crystal; symmetry; functional; mean interband ε″ (800–2500 nm)
rhodium niobium telluride RhNb3Te6; P6322, #182; r2SCAN; 19
intermetallic Ba2PdAuBi2; P-6m2, #187; r2SCAN+rVV10; 11
intermetallic V2CrAl; P4/mmm, #123; r2SCAN; 23
intermetallic MgIn8; I4/mmm, #139; r2SCAN; 84